Simulation summary

Calculations on SnSi5 in P2/m, no. 10 with GFN1-xTB (tight binding) yield a transverse sound velocity vt of the polycrystalline aggregate of 3.527 km/s and a Debye temperature from elastic wave velocities of 409.9 K.
Calculations on Cd3Hg3S3Te2Se in P31m, no. 157 with Stillinger-Weber (force field) yield a transverse sound velocity vt of the polycrystalline aggregate of 1.843 km/s and a Debye temperature from elastic wave velocities of 201.8 K.
With MACE-MPA-0 (machine-learned potential), we obtain for In4As3P in P-43m a transverse sound velocity vt of the polycrystalline aggregate of 2.093 km/s and a Debye temperature from elastic wave velocities of 227.6 K.
Calculations on HfZrAl6 in Cmcm, no. 63 with SevenNet-0 (machine-learned potential) yield a transverse sound velocity vt of the polycrystalline aggregate of 2.362 km/s and a Debye temperature from elastic wave velocities of 306.3 K.
Calculations on Sr4SeS3 in Pm-3m, no. 221 with SevenNet-l3i5+D3(BJ) (machine-learned potential) yield a transverse sound velocity vt of the polycrystalline aggregate of 2.611 km/s and a Debye temperature from elastic wave velocities of 286.1 K.
With SevenNet-0 (machine-learned potential), we obtain for Rh3Co4Ru5 in C2, no. 5 a transverse sound velocity vt of the polycrystalline aggregate of 2.001 km/s and a Debye temperature from elastic wave velocities of 286.3 K.
Calculations on Ag3Pd in Pm-3m, no. 221 with DFT (PBEsol) yield a transverse sound velocity vt of the polycrystalline aggregate of 1.916 km/s and a Debye temperature from elastic wave velocities of 254.8 K.
With PET-MAD-S 1.6 (machine-learned potential), we obtain for InGaSc6N8 in Fmm2 a transverse sound velocity vt of the polycrystalline aggregate of 3.986 km/s and a Debye temperature from elastic wave velocities of 561.0 K.
With DFT (PBEsol), we obtain for Tl2AlInSe4 in I-42m, no. 121 a transverse sound velocity vt of the polycrystalline aggregate of 1.494 km/s and a Debye temperature from elastic wave velocities of 167.2 K.
With PET-OMat-S (machine-learned potential), we obtain for MgMn6SnGe5 in P-6m2 a transverse sound velocity vt of the polycrystalline aggregate of 3.072 km/s and a Debye temperature from elastic wave velocities of 412.8 K.
Calculations on Fe2Te3Se in Pm, no. 6 with PET-OMat-S (machine-learned potential) yield a transverse sound velocity vt of the polycrystalline aggregate of 2.953 km/s and a Debye temperature from elastic wave velocities of 358.5 K.
Calculations on Pd2AsP3 in P1, no. 1 with PET-OMat-S (machine-learned potential) yield a transverse sound velocity vt of the polycrystalline aggregate of 2.821 km/s and a Debye temperature from elastic wave velocities of 357.8 K.
Calculations on In2TeS in Pmn21 with DFT (PBE) yield a transverse sound velocity vt of the polycrystalline aggregate of 1.495 km/s and a Debye temperature from elastic wave velocities of 156.6 K.
With DFT (PBE), we obtain for Be2ZnCdSe3Te in Pmm2 a transverse sound velocity vt of the polycrystalline aggregate of 2.400 km/s and a Debye temperature from elastic wave velocities of 280.1 K.
With SevenNet-0 (machine-learned potential), we obtain for AlGa2P3O12 in C2, no. 5 a transverse sound velocity vt of the polycrystalline aggregate of 3.053 km/s and a Debye temperature from elastic wave velocities of 418.0 K.
With SevenNet-0+D3(BJ) (machine-learned potential), we obtain for Cu3AgIn4S8 in C2, no. 5 a transverse sound velocity vt of the polycrystalline aggregate of 1.704 km/s and a Debye temperature from elastic wave velocities of 205.9 K.
With PET-MAD-S 1.6 (machine-learned potential), we obtain for In2Ga4AlAuSb8 in Cm a transverse sound velocity vt of the polycrystalline aggregate of 1.912 km/s and a Debye temperature from elastic wave velocities of 203.9 K.
With DFT (PBEsol), we obtain for Na3PN2O6 in Imm2, no. 44 a transverse sound velocity vt of the polycrystalline aggregate of 2.182 km/s and a Debye temperature from elastic wave velocities of 300.7 K.
With SevenNet-l3i5 (machine-learned potential), we obtain for Au2AlGa3 in Pn-3m, no. 224 a transverse sound velocity vt of the polycrystalline aggregate of 0.842 km/s and a Debye temperature from elastic wave velocities of 106.1 K.
Calculations on Al6As5P in Cm with GFN1-xTB (tight binding) yield a transverse sound velocity vt of the polycrystalline aggregate of 2.853 km/s and a Debye temperature from elastic wave velocities of 341.1 K.
Calculations on Lu6AlGaO12 in R-3, no. 148 with DFT (PBEsol) yield a transverse sound velocity vt of the polycrystalline aggregate of 2.862 km/s and a Debye temperature from elastic wave velocities of 411.1 K.
With MACE-MPA-0 (machine-learned potential), we obtain for Ta2MoN3 in R32, no. 155 a transverse sound velocity vt of the polycrystalline aggregate of 3.316 km/s and a Debye temperature from elastic wave velocities of 504.0 K.
With Stillinger-Weber (force field), we obtain for Hg3ZnSeSTe2 in Cm a transverse sound velocity vt of the polycrystalline aggregate of 1.548 km/s and a Debye temperature from elastic wave velocities of 169.9 K.
Calculations on Hf2Zr2NbC3N2 in Imm2, no. 44 with PET-MAD-S 1.6 (machine-learned potential) yield a transverse sound velocity vt of the polycrystalline aggregate of 4.103 km/s and a Debye temperature from elastic wave velocities of 587.9 K.
Calculations on TaNbSb2O10 in P1 with MACE-MPA-0 (machine-learned potential) yield a transverse sound velocity vt of the polycrystalline aggregate of 3.362 km/s and a Debye temperature from elastic wave velocities of 480.9 K.
With SevenNet-0 (machine-learned potential), we obtain for Li2Pd4BiAsO8 in P4mm, no. 99 a transverse sound velocity vt of the polycrystalline aggregate of 1.743 km/s and a Debye temperature from elastic wave velocities of 246.0 K.
With Stillinger-Weber (force field), we obtain for Cd4ZnSeS4 in Cm, no. 8 a transverse sound velocity vt of the polycrystalline aggregate of 2.673 km/s and a Debye temperature from elastic wave velocities of 305.5 K.
With DFT (PBE), we obtain for NaLiCu2O4 in P-1 a transverse sound velocity vt of the polycrystalline aggregate of 2.872 km/s and a Debye temperature from elastic wave velocities of 427.9 K.
With DFT (PBE), we obtain for Sr2Ca2AsPBr2 in I4/mmm a transverse sound velocity vt of the polycrystalline aggregate of 2.542 km/s and a Debye temperature from elastic wave velocities of 272.0 K.
With DFT (PBE), we obtain for InGa3P2As2 in Fmm2 a transverse sound velocity vt of the polycrystalline aggregate of 2.911 km/s and a Debye temperature from elastic wave velocities of 335.3 K.
Calculations on Cd2Al4Se5S3 in Cm, no. 8 with PET-MAD-S 1.6 (machine-learned potential) yield a transverse sound velocity vt of the polycrystalline aggregate of 2.599 km/s and a Debye temperature from elastic wave velocities of 311.7 K.
With PET-OMat-S (machine-learned potential), we obtain for HfZr5N8 in R-3m, no. 166 a transverse sound velocity vt of the polycrystalline aggregate of 3.440 km/s and a Debye temperature from elastic wave velocities of 480.4 K.